First-principles data

According to r²SCAN, the (10-11) face of hexagonal Sc3AlN2 [P63/mmc] has a surface energy σ of 1.55 J m-2. According to r²SCAN, the (30-1) face of monoclinic Sc3Zr2N4 [C2/m] has a surface energy σ of 1.54 J m-2. According to r²SCAN, the (20-1) surface of Ba3Ge2N2 [P21/m] has a surface energy σ of 0.55 J m-2. At the r²SCAN level, the (311) face of cubic BiMg2O4 [Fd-3m] shows a surface energy σ of 0.90 J m-2. According to r2SCAN+rVV10, the (116) face of tetragonal Ba2TeF2 [I4/mmm] has a surface energy σ of 0.62 J m-2. According to r²SCAN, the (111) face of cubic Ca3Cu4Zn4 [I-43m] has a surface energy σ of 1.09 J m-2. According to r²SCAN, the (11-3) surface of Ca2LaTaO6 [Pc] has a surface energy σ of 1.22 J m-2. At the r²SCAN level, the (113) face of monoclinic Fe3Ir8 [C2/m] shows a surface energy σ of 2.31 J m-2. According to r2SCAN+rVV10, the (001) face of orthorhombic InSbSe [Pnma] has a surface energy σ of 0.17 J m-2. At the r²SCAN level, the (105) face of orthorhombic Sr5Rh14B10 [Fmmm] shows a surface energy σ of 1.72 J m-2. According to r²SCAN, the (20-21) face of hexagonal ScMn6Si6 [P6/mmm] has a surface energy σ of 1.99 J m-2. At the r2SCAN+rVV10 level, the (110) face of wurtz-stannite Cu2HgSiS4 shows a surface energy σ of 0.42 J m-2. According to r²SCAN, the (13-3) face of monoclinic Ga2TeSe2 [Cc] has a surface energy σ of 0.38 J m-2. At the r2SCAN+U+rVV10 level, the (10-11) face of trigonal TlTiSbO6 [P312] (remark: may be polar) shows a surface energy σ of 1.16 J m-2. At the r2SCAN+rVV10 level, the (10-10) face of rhombohedral Mg3Ga2S6 [R3] shows a surface energy σ of 0.66 J m-2. At the r²SCAN level, the (100) surface of Y2Au2In [P4/mbm] shows a surface energy σ of 1.20 J m-2. According to r²SCAN, the (111) surface of Ca2PbO4 [Pbam] has a surface energy σ of 1.00 J m-2. According to r²SCAN, the (01-12) face of corundum-type Ti2O3 has a surface energy σ of 1.26 J m-2. According to r2SCAN+rVV10, the (100) surface of Sr4LaTi5O15 [C2/m] has a surface energy σ of 1.60 J m-2. At the r²SCAN level, the (100) face of cubic PbHfO3 (remark: perhaps lowered by a distortion) shows a surface energy σ of 1.07 J m-2. At the r2SCAN+rVV10 level, the (001) face of orthorhombic InAsTe [Pnma] shows a surface energy σ of 0.18 J m-2. According to r2SCAN+rVV10, the (10-1) face of triclinic Ta3Ni7 [P-1] (spin-restricted) has a surface energy σ of 2.95 J m-2. At the r2SCAN+rVV10 level, the (120) face of orthorhombic Ba2ZnAs2 [Ibam] shows a surface energy σ of 0.64 J m-2. According to r2SCAN+rVV10, the (331) face of cubic Be4Te3Se [P-43m] (remark: may be polar) has a surface energy σ of 0.75 J m-2.